Simulation summary

| Crystal | Space group | Method | Net magnetic moment [μB/atom] |
|---|---|---|---|
| cubic WTeS | #216 | r²SCAN | 0.11 |